Calculated properties

Compound	System	Theory	Remark	Result
gaseous AlH2(CH3)	10 Pa partial pressure, N<sub>2</sub> buffer gas at 100 Pa	unimolecular rate theory on r2SCAN-D4//PBE0-D3(BJ)	the same calculation in ωB97M-V missed its lab check on main-group rates	log10(total rate constant/s⁻¹) for single-step unimolecular thermal decomposition at 100 °C -24.3; log10(total rate constant/s⁻¹) for single-step unimolecular thermal decomposition at 200 °C -16.3; log10(total rate constant/s⁻¹) for single-step unimolecular thermal decomposition at 300 °C -11.1; log10(total rate constant/s⁻¹) for single-step unimolecular thermal decomposition at 400 °C -7.5; temperature where the summed rate of all one-step unimolecular decomposition channels equals 0.01 s⁻¹ 635 °C
gaseous SiCl3OH	10 Pa in 100 Pa of N2	unimolecular rate theory on PBE0-D3(BJ)	the same calculation in ωB97M-V missed its lab check on main-group rates	log10(total rate constant/s⁻¹) for single-step unimolecular thermal decomposition at 100 °C -23.4; log10(total rate constant/s⁻¹) for single-step unimolecular thermal decomposition at 200 °C -15.1; log10(total rate constant/s⁻¹) for single-step unimolecular thermal decomposition at 300 °C -10.0; log10(total rate constant/s⁻¹) for single-step unimolecular thermal decomposition at 400 °C -6.6; temperature where the summed rate of all one-step unimolecular decomposition channels equals 0.01 s⁻¹ 610 °C
gaseous Al(N(CH3)2)Cl2	10 Pa in 100 Pa of N2	unimolecular rate theory on ωB97M(2)//PBE0-D3(BJ)	the same calculation in ωB97M-V missed its lab check on main-group rates	log10(total rate constant/s⁻¹) for single-step unimolecular thermal decomposition at 100 °C -10.5; log10(total rate constant/s⁻¹) for single-step unimolecular thermal decomposition at 200 °C -5.4; log10(total rate constant/s⁻¹) for single-step unimolecular thermal decomposition at 300 °C -2.1; log10(total rate constant/s⁻¹) for single-step unimolecular thermal decomposition at 400 °C 0.2; temperature where the summed rate of all one-step unimolecular decomposition channels equals 0.01 s⁻¹ 305 °C
gaseous AlH(CH3)Cl	10 Pa partial pressure, N<sub>2</sub> buffer gas at 100 Pa	unimolecular rate theory on ωB97M-V//PBE0-D3(BJ)	this method missed its lab check on main-group rates	log10(total rate constant/s⁻¹) for single-step unimolecular thermal decomposition at 100 °C -28.8; log10(total rate constant/s⁻¹) for single-step unimolecular thermal decomposition at 200 °C -19.9; log10(total rate constant/s⁻¹) for single-step unimolecular thermal decomposition at 300 °C -14.1; log10(total rate constant/s⁻¹) for single-step unimolecular thermal decomposition at 400 °C -9.9; temperature where the summed rate of all one-step unimolecular decomposition channels equals 0.01 s⁻¹ 730 °C
gaseous BHF2	10 Pa in 100 Pa of N2	unimolecular rate theory on ωB97M(2)//PBE0-D3(BJ)	the same calculation in ωB97M-V missed its lab check on main-group rates	log10(total rate constant/s⁻¹) for single-step unimolecular thermal decomposition at 100 °C -47.4; log10(total rate constant/s⁻¹) for single-step unimolecular thermal decomposition at 200 °C -34.9; log10(total rate constant/s⁻¹) for single-step unimolecular thermal decomposition at 300 °C -26.7; log10(total rate constant/s⁻¹) for single-step unimolecular thermal decomposition at 400 °C -21.1
gaseous Al(CH2CHCH2)I2	10 Pa in 100 Pa of N2	unimolecular rate theory on PBE0-D3(BJ)	the same calculation in ωB97M-V missed its lab check on main-group rates	log10(total rate constant/s⁻¹) for single-step unimolecular thermal decomposition at 100 °C -12.9; log10(total rate constant/s⁻¹) for single-step unimolecular thermal decomposition at 200 °C -7.4; log10(total rate constant/s⁻¹) for single-step unimolecular thermal decomposition at 300 °C -3.6; log10(total rate constant/s⁻¹) for single-step unimolecular thermal decomposition at 400 °C -0.7; temperature where the summed rate of all one-step unimolecular decomposition channels equals 0.01 s⁻¹ 355 °C
gaseous SiHBr3	10 Pa partial pressure, N<sub>2</sub> buffer gas at 100 Pa	unimolecular rate theory on ωB97M(2)//PBE0-D3(BJ)	the same calculation in ωB97M-V missed its lab check on main-group rates	log10(total rate constant/s⁻¹) for single-step unimolecular thermal decomposition at 100 °C -23.4; log10(total rate constant/s⁻¹) for single-step unimolecular thermal decomposition at 200 °C -15.5; log10(total rate constant/s⁻¹) for single-step unimolecular thermal decomposition at 300 °C -10.4; log10(total rate constant/s⁻¹) for single-step unimolecular thermal decomposition at 400 °C -6.9; temperature where the summed rate of all one-step unimolecular decomposition channels equals 0.01 s⁻¹ 630 °C
gaseous CH3C(NH)NH2	10 Pa partial pressure, N<sub>2</sub> buffer gas at 100 Pa	unimolecular rate theory on r2SCAN-D4//PBE0-D3(BJ)	the same calculation in ωB97M-V missed its lab check on main-group rates; faster routes may be missing	log10(total rate constant/s⁻¹) for single-step unimolecular thermal decomposition at 100 °C -23.7; log10(total rate constant/s⁻¹) for single-step unimolecular thermal decomposition at 200 °C -15.9; log10(total rate constant/s⁻¹) for single-step unimolecular thermal decomposition at 300 °C -10.9; log10(total rate constant/s⁻¹) for single-step unimolecular thermal decomposition at 400 °C -7.2; temperature where the summed rate of all one-step unimolecular decomposition channels equals 0.01 s⁻¹ 610 °C
gaseous SiCl3N(C(CH3)(NCH(CH3)2))(CH(CH3)2)	10 Pa partial pressure, N<sub>2</sub> buffer gas at 100 Pa	unimolecular rate theory on ωB97M-V//PBE0-D3(BJ)	this method missed its lab check on main-group rates; faster routes may be missing	log10(total rate constant/s⁻¹) for single-step unimolecular thermal decomposition at 100 °C -18.8; log10(total rate constant/s⁻¹) for single-step unimolecular thermal decomposition at 200 °C -12.0; log10(total rate constant/s⁻¹) for single-step unimolecular thermal decomposition at 300 °C -7.6; log10(total rate constant/s⁻¹) for single-step unimolecular thermal decomposition at 400 °C -4.3; temperature where the summed rate of all one-step unimolecular decomposition channels equals 0.01 s⁻¹ 485 °C
gaseous Al(C2H5)2Cp	10 Pa partial pressure, N<sub>2</sub> buffer gas at 100 Pa	unimolecular rate theory on ωB97M(2)//PBE0-D3(BJ)	the same calculation in ωB97M-V missed its lab check on main-group rates	log10(total rate constant/s⁻¹) for single-step unimolecular thermal decomposition at 100 °C -10.8; log10(total rate constant/s⁻¹) for single-step unimolecular thermal decomposition at 200 °C -5.8; log10(total rate constant/s⁻¹) for single-step unimolecular thermal decomposition at 300 °C -2.5; log10(total rate constant/s⁻¹) for single-step unimolecular thermal decomposition at 400 °C -0.2; temperature where the summed rate of all one-step unimolecular decomposition channels equals 0.01 s⁻¹ 320 °C
gaseous NCCHO	10 Pa partial pressure, N<sub>2</sub> buffer gas at 100 Pa	unimolecular rate theory on PBE0-D3(BJ)	the same calculation in ωB97M-V missed its lab check on main-group rates; faster routes may be missing	log10(total rate constant/s⁻¹) for single-step unimolecular thermal decomposition at 100 °C -25.1; log10(total rate constant/s⁻¹) for single-step unimolecular thermal decomposition at 200 °C -17.2; log10(total rate constant/s⁻¹) for single-step unimolecular thermal decomposition at 300 °C -12.0; log10(total rate constant/s⁻¹) for single-step unimolecular thermal decomposition at 400 °C -8.4; temperature where the summed rate of all one-step unimolecular decomposition channels equals 0.01 s⁻¹ 725 °C
gaseous AlH(CH3)Br	10 Pa partial pressure, N<sub>2</sub> buffer gas at 100 Pa	unimolecular rate theory on PBE0-D3(BJ)	the same calculation in ωB97M-V missed its lab check on main-group rates	log10(total rate constant/s⁻¹) for single-step unimolecular thermal decomposition at 100 °C -23.5; log10(total rate constant/s⁻¹) for single-step unimolecular thermal decomposition at 200 °C -15.7; log10(total rate constant/s⁻¹) for single-step unimolecular thermal decomposition at 300 °C -10.7; log10(total rate constant/s⁻¹) for single-step unimolecular thermal decomposition at 400 °C -7.1; temperature where the summed rate of all one-step unimolecular decomposition channels equals 0.01 s⁻¹ 620 °C
gaseous cyclo[CH2CH2CH2CH2CH2CH2CHCH]	10 Pa partial pressure, N<sub>2</sub> buffer gas at 100 Pa	unimolecular rate theory on CCSD(T)//PBE0-D3(BJ)	the same calculation in ωB97M-V missed its lab check on main-group rates; faster routes may be missing	log10(total rate constant/s⁻¹) for single-step unimolecular thermal decomposition at 100 °C -25.8; log10(total rate constant/s⁻¹) for single-step unimolecular thermal decomposition at 200 °C -17.6; log10(total rate constant/s⁻¹) for single-step unimolecular thermal decomposition at 300 °C -12.3; log10(total rate constant/s⁻¹) for single-step unimolecular thermal decomposition at 400 °C -8.5; temperature where the summed rate of all one-step unimolecular decomposition channels equals 0.01 s⁻¹ 675 °C
gaseous Al(N(CH3)2)Br2	10 Pa partial pressure, N<sub>2</sub> buffer gas at 100 Pa	unimolecular rate theory on r2SCAN-D4//PBE0-D3(BJ)	the same calculation in ωB97M-V missed its lab check on main-group rates	log10(total rate constant/s⁻¹) for single-step unimolecular thermal decomposition at 100 °C -7.8; log10(total rate constant/s⁻¹) for single-step unimolecular thermal decomposition at 200 °C -3.3; log10(total rate constant/s⁻¹) for single-step unimolecular thermal decomposition at 300 °C -0.4; log10(total rate constant/s⁻¹) for single-step unimolecular thermal decomposition at 400 °C 1.7; temperature where the summed rate of all one-step unimolecular decomposition channels equals 0.01 s⁻¹ 240 °C
gaseous AlH2(Me-amd)	10 Pa in 100 Pa of N2, Me-amd: N,N'-dimethylacetamidinate	unimolecular rate theory on CCSD(T)//PBE0-D3(BJ)	the same calculation in ωB97M-V missed its lab check on main-group rates	log10(total rate constant/s⁻¹) for single-step unimolecular thermal decomposition at 100 °C -19.0; log10(total rate constant/s⁻¹) for single-step unimolecular thermal decomposition at 200 °C -12.5; log10(total rate constant/s⁻¹) for single-step unimolecular thermal decomposition at 300 °C -8.2; log10(total rate constant/s⁻¹) for single-step unimolecular thermal decomposition at 400 °C -5.2; temperature where the summed rate of all one-step unimolecular decomposition channels equals 0.01 s⁻¹ 545 °C
gaseous SiHF3	10 Pa partial pressure, N<sub>2</sub> buffer gas at 100 Pa	unimolecular rate theory on r2SCAN-D4//PBE0-D3(BJ)	the same calculation in ωB97M-V missed its lab check on main-group rates	log10(total rate constant/s⁻¹) for single-step unimolecular thermal decomposition at 100 °C -35.0; log10(total rate constant/s⁻¹) for single-step unimolecular thermal decomposition at 200 °C -24.6; log10(total rate constant/s⁻¹) for single-step unimolecular thermal decomposition at 300 °C -17.9; log10(total rate constant/s⁻¹) for single-step unimolecular thermal decomposition at 400 °C -13.2
gaseous Al(CH3CH(CH2)CH3)2(Me-amd)	10 Pa in 100 Pa of N2, Me-amd: N,N'-dimethylacetamidinate	unimolecular rate theory on r2SCAN-D4//PBE0-D3(BJ)	the same calculation in ωB97M-V missed its lab check on main-group rates; faster routes may be missing	log10(total rate constant/s⁻¹) for single-step unimolecular thermal decomposition at 100 °C -15.4; log10(total rate constant/s⁻¹) for single-step unimolecular thermal decomposition at 200 °C -9.3; log10(total rate constant/s⁻¹) for single-step unimolecular thermal decomposition at 300 °C -5.2; log10(total rate constant/s⁻¹) for single-step unimolecular thermal decomposition at 400 °C -1.7; temperature where the summed rate of all one-step unimolecular decomposition channels equals 0.01 s⁻¹ 390 °C
gaseous Al(C2H5)2(CH3O)	10 Pa partial pressure, N<sub>2</sub> buffer gas at 100 Pa	unimolecular rate theory on r2SCAN-D4//PBE0-D3(BJ)	the same calculation in ωB97M-V missed its lab check on main-group rates	log10(total rate constant/s⁻¹) for single-step unimolecular thermal decomposition at 100 °C -6.3; log10(total rate constant/s⁻¹) for single-step unimolecular thermal decomposition at 200 °C -2.3; log10(total rate constant/s⁻¹) for single-step unimolecular thermal decomposition at 300 °C 0.3; log10(total rate constant/s⁻¹) for single-step unimolecular thermal decomposition at 400 °C 2.2; temperature where the summed rate of all one-step unimolecular decomposition channels equals 0.01 s⁻¹ 210 °C
gaseous CH3C(CH3)C(CH3)CH3	10 Pa partial pressure, N<sub>2</sub> buffer gas at 100 Pa	unimolecular rate theory on r2SCAN-D4//PBE0-D3(BJ)	the same calculation in ωB97M-V missed its lab check on main-group rates; faster routes may be missing	log10(total rate constant/s⁻¹) for single-step unimolecular thermal decomposition at 100 °C -20.4; log10(total rate constant/s⁻¹) for single-step unimolecular thermal decomposition at 200 °C -13.4; log10(total rate constant/s⁻¹) for single-step unimolecular thermal decomposition at 300 °C -8.8; log10(total rate constant/s⁻¹) for single-step unimolecular thermal decomposition at 400 °C -5.5; temperature where the summed rate of all one-step unimolecular decomposition channels equals 0.01 s⁻¹ 555 °C
gaseous SiH2F2	10 Pa partial pressure, N<sub>2</sub> buffer gas at 100 Pa	unimolecular rate theory on PBE0-D3(BJ)	the same calculation in ωB97M-V missed its lab check on main-group rates	log10(total rate constant/s⁻¹) for single-step unimolecular thermal decomposition at 100 °C -34.6; log10(total rate constant/s⁻¹) for single-step unimolecular thermal decomposition at 200 °C -24.4; log10(total rate constant/s⁻¹) for single-step unimolecular thermal decomposition at 300 °C -17.8; log10(total rate constant/s⁻¹) for single-step unimolecular thermal decomposition at 400 °C -13.2
gaseous AlH2(dmap)	10 Pa in 100 Pa of N2, dmap: 1-dimethylamino-2-propoxide	unimolecular rate theory on CCSD(T)//PBE0-D3(BJ)	the same calculation in ωB97M-V missed its lab check on main-group rates	log10(total rate constant/s⁻¹) for single-step unimolecular thermal decomposition at 100 °C -20.0; log10(total rate constant/s⁻¹) for single-step unimolecular thermal decomposition at 200 °C -13.0; log10(total rate constant/s⁻¹) for single-step unimolecular thermal decomposition at 300 °C -8.4; log10(total rate constant/s⁻¹) for single-step unimolecular thermal decomposition at 400 °C -5.1; temperature where the summed rate of all one-step unimolecular decomposition channels equals 0.01 s⁻¹ 510 °C
gaseous PtO2	10 Pa partial pressure, N<sub>2</sub> buffer gas at 100 Pa	unimolecular rate theory on PBE0-D3(BJ)	the same calculation in ωB97M-V missed its lab check on main-group rates	log10(total rate constant/s⁻¹) for single-step unimolecular thermal decomposition at 100 °C -39.3; log10(total rate constant/s⁻¹) for single-step unimolecular thermal decomposition at 200 °C -28.8; log10(total rate constant/s⁻¹) for single-step unimolecular thermal decomposition at 300 °C -22.0; log10(total rate constant/s⁻¹) for single-step unimolecular thermal decomposition at 400 °C -17.3
gaseous Mo((CH3)3CN)2(N(CH3)2)2	10 Pa in 100 Pa of N2	unimolecular rate theory on PBE0-D3(BJ)	the same calculation in ωB97M-V missed its lab check on main-group rates	log10(total rate constant/s⁻¹) for single-step unimolecular thermal decomposition at 100 °C -11.5; log10(total rate constant/s⁻¹) for single-step unimolecular thermal decomposition at 200 °C -5.2; log10(total rate constant/s⁻¹) for single-step unimolecular thermal decomposition at 300 °C -2.0; log10(total rate constant/s⁻¹) for single-step unimolecular thermal decomposition at 400 °C 0.5; temperature where the summed rate of all one-step unimolecular decomposition channels equals 0.01 s⁻¹ 300 °C
gaseous SiBr(CH3)3	10 Pa partial pressure, N<sub>2</sub> buffer gas at 100 Pa	unimolecular rate theory on ωB97M(2)//PBE0-D3(BJ)	the same calculation in ωB97M-V missed its lab check on main-group rates; faster routes may be missing	log10(total rate constant/s⁻¹) for single-step unimolecular thermal decomposition at 100 °C -29.0; log10(total rate constant/s⁻¹) for single-step unimolecular thermal decomposition at 200 °C -20.0; log10(total rate constant/s⁻¹) for single-step unimolecular thermal decomposition at 300 °C -14.1; log10(total rate constant/s⁻¹) for single-step unimolecular thermal decomposition at 400 °C -10.0; temperature where the summed rate of all one-step unimolecular decomposition channels equals 0.01 s⁻¹ 700 °C
gaseous Al(N(CH3)2)2(acac)	10 Pa in 100 Pa of N2, acac: acetylacetonate	unimolecular rate theory on ωB97M(2)//PBE0-D3(BJ)	the same calculation in ωB97M-V missed its lab check on main-group rates	log10(total rate constant/s⁻¹) for single-step unimolecular thermal decomposition at 100 °C -6.2; log10(total rate constant/s⁻¹) for single-step unimolecular thermal decomposition at 200 °C -2.1; log10(total rate constant/s⁻¹) for single-step unimolecular thermal decomposition at 300 °C 0.5; log10(total rate constant/s⁻¹) for single-step unimolecular thermal decomposition at 400 °C 2.3; temperature where the summed rate of all one-step unimolecular decomposition channels equals 0.01 s⁻¹ 200 °C
gaseous Ti(N(CH3)2)3Cp	10 Pa in 100 Pa of N2	unimolecular rate theory on CCSD(T)//PBE0-D3(BJ)	the same calculation in ωB97M-V missed its lab check on main-group rates	log10(total rate constant/s⁻¹) for single-step unimolecular thermal decomposition at 100 °C -5.1; log10(total rate constant/s⁻¹) for single-step unimolecular thermal decomposition at 200 °C -1.4; log10(total rate constant/s⁻¹) for single-step unimolecular thermal decomposition at 300 °C 1.0; log10(total rate constant/s⁻¹) for single-step unimolecular thermal decomposition at 400 °C 2.8; temperature where the summed rate of all one-step unimolecular decomposition channels equals 0.01 s⁻¹ 180 °C
gaseous Zn(C2H5)Br	10 Pa partial pressure, N<sub>2</sub> buffer gas at 100 Pa	unimolecular rate theory on PBE0-D3(BJ)	the same calculation in ωB97M-V missed its lab check on main-group rates	log10(total rate constant/s⁻¹) for single-step unimolecular thermal decomposition at 100 °C -17.1; log10(total rate constant/s⁻¹) for single-step unimolecular thermal decomposition at 200 °C -10.7; log10(total rate constant/s⁻¹) for single-step unimolecular thermal decomposition at 300 °C -6.4; log10(total rate constant/s⁻¹) for single-step unimolecular thermal decomposition at 400 °C -3.3; temperature where the summed rate of all one-step unimolecular decomposition channels equals 0.01 s⁻¹ 455 °C
gaseous CH2CHOH	10 Pa partial pressure, N<sub>2</sub> buffer gas at 100 Pa	unimolecular rate theory on PBE0-D3(BJ)	the same calculation in ωB97M-V missed its lab check on main-group rates; faster routes may be missing	log10(total rate constant/s⁻¹) for single-step unimolecular thermal decomposition at 100 °C -31.4; log10(total rate constant/s⁻¹) for single-step unimolecular thermal decomposition at 200 °C -21.5; log10(total rate constant/s⁻¹) for single-step unimolecular thermal decomposition at 300 °C -15.1; log10(total rate constant/s⁻¹) for single-step unimolecular thermal decomposition at 400 °C -10.7; temperature where the summed rate of all one-step unimolecular decomposition channels equals 0.01 s⁻¹ 775 °C
gaseous AlH2(CH3O)	10 Pa partial pressure, N<sub>2</sub> buffer gas at 100 Pa	unimolecular rate theory on r2SCAN-D4//PBE0-D3(BJ)	the same calculation in ωB97M-V missed its lab check on main-group rates	log10(total rate constant/s⁻¹) for single-step unimolecular thermal decomposition at 100 °C -15.9; log10(total rate constant/s⁻¹) for single-step unimolecular thermal decomposition at 200 °C -9.3; log10(total rate constant/s⁻¹) for single-step unimolecular thermal decomposition at 300 °C -5.2; log10(total rate constant/s⁻¹) for single-step unimolecular thermal decomposition at 400 °C -2.4; temperature where the summed rate of all one-step unimolecular decomposition channels equals 0.01 s⁻¹ 420 °C
gaseous AlH2Br	10 Pa partial pressure, N<sub>2</sub> buffer gas at 100 Pa	unimolecular rate theory on CCSD(T)//PBE0-D3(BJ)	the same calculation in ωB97M-V missed its lab check on main-group rates	log10(total rate constant/s⁻¹) for single-step unimolecular thermal decomposition at 100 °C -27.7; log10(total rate constant/s⁻¹) for single-step unimolecular thermal decomposition at 200 °C -19.5; log10(total rate constant/s⁻¹) for single-step unimolecular thermal decomposition at 300 °C -14.2; log10(total rate constant/s⁻¹) for single-step unimolecular thermal decomposition at 400 °C -10.4
gaseous CH3N(CH3)CHO	10 Pa partial pressure, N<sub>2</sub> buffer gas at 100 Pa	unimolecular rate theory on ωB97M(2)//PBE0-D3(BJ)	the same calculation in ωB97M-V missed its lab check on main-group rates; faster routes may be missing	log10(total rate constant/s⁻¹) for single-step unimolecular thermal decomposition at 100 °C -33.6; log10(total rate constant/s⁻¹) for single-step unimolecular thermal decomposition at 200 °C -23.5; log10(total rate constant/s⁻¹) for single-step unimolecular thermal decomposition at 300 °C -16.9; log10(total rate constant/s⁻¹) for single-step unimolecular thermal decomposition at 400 °C -12.2; temperature where the summed rate of all one-step unimolecular decomposition channels equals 0.01 s⁻¹ 780 °C
gaseous Ta(CH3O)5	10 Pa in 100 Pa of N2	unimolecular rate theory on CCSD(T)//PBE0-D3(BJ)	the same calculation in ωB97M-V missed its lab check on main-group rates; faster routes may be missing	log10(total rate constant/s⁻¹) for single-step unimolecular thermal decomposition at 100 °C -18.3; log10(total rate constant/s⁻¹) for single-step unimolecular thermal decomposition at 200 °C -10.1; log10(total rate constant/s⁻¹) for single-step unimolecular thermal decomposition at 300 °C -5.3; log10(total rate constant/s⁻¹) for single-step unimolecular thermal decomposition at 400 °C -2.6; temperature where the summed rate of all one-step unimolecular decomposition channels equals 0.01 s⁻¹ 430 °C